First-principles data

When InBNP (P3m1) is calculated with DFT (PBEsol) (remark: doubtful), the elastic stiffness constant C44 is 48.00 GPa, the Poisson's ratio (Hill) is 0.267, the longitudinal wave speed cL in a polycrystal is 6.763 km s⁻¹, the vt (polycrystal) is 3.813 km s⁻¹ and the Debye temperature from elastic constants is 527.6 K.